r2SCAN meta-GGA run on interstitial Cu atom in the vicinity of the SiO2/Si3N4 interface, 0.5 Å into the amorphous SiO2 from interface 2, bonded to 2 N + 2 O at charge +2, bonded to 1 N + 1 O + 2 Si at charge -1 (remark: one site in one model; one charge is only metastable; its depth differs with its charge; the same calculation in HSE06 missed its lab check) finished: transition level above valence band of amorphous Si3N4 (+2/+1) = -0.37 eV